DFT results

- ZnSnPSb (#9), S-on-P substitution, substituted fraction x = 1/8: r2SCAN meta-GGA lattice constant a 8.470 Å, unit cell dimension b 8.503 Å, lattice constant c 7.351 Å, doped-site bond distance d_avg, averaged over the 4 nearest neighbours 2.550 Å, ΔV/V (per-atom volumes) 0.915 %